Computed values

crystal  system  functional  remark  result
an interstitial O2 molecule in amorphous In-Ga-Zn oxide (In:Ga:Zn = 2:1:2)  at a site beside a void where it rests at charge 0 as a triplet O2 molecule, with O bonded to no metal, and O bonded to no metal  HSE06 (relaxed in HSE06)  a learned potential made the glass; not checked against measurements, and a related check on crystals missed; one site in one model  (-2/0) CTL below the CBM 0.07 eV; (-1/0) CTL below the CBM 0.29 eV; (-2/-1) CTL below the CBM -0.15 eV
O_i in amorphous InGaZnO4 generated with a cooling rate of 270 K/ps  at a site where it rests at charge 0 as a peroxide ion, with O bonded to Zn at 1.91 Å, Ga at 2.05 Å, and O bonded to Ga at 1.98 Å, Zn at 1.99 Å  HISS  a learned potential made the glass; not checked against measurements, and a related check on crystals missed; one site in one model  (-2/0) CTL below the CBM 1.65 eV; (-2/0) CTL above the VBM 1.72 eV
holes self-trapped as a peroxide in the +2 charge state in amorphous indium gallium oxide (In:Ga atomic ratio 3:1)  residing within a few Å of an O atom with states at the top of the valence band, original first shell: 1 Ga at 1.81 Å, 2 In at 2.08 and 2.09 Å  HISS  a learned potential made the glass; not checked against measurements, and a related check on crystals missed; one site in one model  (0/+2) CTL below the CBM 1.70 eV; (0/+2) CTL above the VBM 1.52 eV
O interstitial in amorphous Ga-Zn-O (Ga:Zn = 5:1)  at a site where it rests at charge 0 as a peroxide ion, with O bonded to Ga at 1.94 Å, Ga at 2.27 Å, and O bonded to Ga at 1.92 Å, Zn at 2.25 Å, Ga at 2.32 Å  r²SCAN  a learned potential made the glass; not checked against measurements, and a related check on crystals missed; a single hole may be bound too weakly; one site in one model  (-1/0) CTL below the CBM 1.72 eV; (-2/-1) CTL below the CBM 1.45 eV; (-1/0) CTL above the VBM 0.43 eV; (-2/-1) CTL above the VBM 0.70 eV